compound; symmetry; case; method; remark; result
Co3Si (0001) surface; P63/mmc, No. 194; Co3Si termination above Co3Si; r2SCAN; -; surface energy 1.7 J/m2
GaSb; -; V_{Sb}-H_{i} complex; HSE06; "v_Sb–H_i can rearrange into a lower defect; shallow levels aren't counted"; highest stable charge 2 e
tetragonal GaAgS2; -; point defect S_{i}; HSE06; -; "zero phonon line (electron capture at charge +1) 1.92 eV; relaxation energy (electron capture at charge +1) 0.31 eV; mean phonon energy (electron capture at charge +1) 43 meV; lower bound on the Huang Rhys factor (electron capture at charge +1) 7.3; classical barrier to nonradiative capture (electron capture at charge +1) 2.08 eV; emission peak if radiative (electron capture at charge +1) 1.61 eV"
V3Ga2MgO8 (001) surface; C2/m, No. 12; a half layer of Mg termination above Ga; r2SCAN; -; tensile surface stress averaged over directions 0.2 N/m
Ti2RbBr9; P2/c, No. 13; point defect Ga_{Ti}; r2SCAN+rVV10 with HSE06 band edges; -; "unpaired electrons (charge 0) 1; unpaired electrons (charge -1) 0.00"
ordered Ta0.375Nb0.625 (110) surface; P4/mmm, No. 123; Ta3Nb5 termination above Ta3Nb5; r2SCAN; -; surface energy 2.3 J/m2
ScCuSb2S5; Cmc21, No. 36; point defect V_{Cu}; r2SCAN+rVV10 with HSE06 band edges; -; "transition level above valence band (0/-1) 0.03 eV; transition level below conduction band (0/-1) 1.55 eV"
PtYSb (100) surface; F-43m, No. 216; Pt termination above YSb, from the bulk band edges; HSE06; -; ionization potential 4.2 eV
NiSO4; Cmcm; (001) surface, ending in half a plane of Ni over O; r2SCAN+U; -; moment within spheres of topmost atoms (Ni) 1.63 μB
ZnGaInO4; P2/m, No. 10; N_{O}-Sn_{Ga} complex, ordered alloy structure; HSE06; "the host may rearrange around N_O–Sn_Ga(+3); shallow levels aren't counted"; highest stable charge 3 e
α-SrCN2; -; point defect Mn_{Sr}; HSE06; -; "transition level above valence band (+2/+1) 0.01 eV; transition level below conduction band (+2/+1) 4.83 eV; transition level above valence band (+1/0) 0.96 eV; transition level below conduction band (+1/0) 3.88 eV"
orthorhombic CrB (010) surface; -; Cr termination above B; r2SCAN; -; moment within spheres of topmost atoms (Cr) 2.28 μB
Ge2O3F2 (110) surface; P-1, No. 2; a half layer of F termination above GeF; r2SCAN; -; outer atoms move out from slab middle (F) 0.82 Å
smithsonite (ZnCO3); R-3c, No. 167; point defect V_{Zn}; r2SCAN with HSE06 band edges; further charges may be stable; emission width at 300 K (electron capture at charge -1) 0.86 eV
LaNiIn4; Cmcm; (010) surface, ending in half a plane of In over In; r2SCAN; -; outer atoms move out from slab middle (In) -0.22 Å
Ta9Co2S6 (11-20) surface; P-62m, No. 189; S (out of Ta2S) termination above 2 Ta and Ta; r2SCAN; -; work function 3.4 eV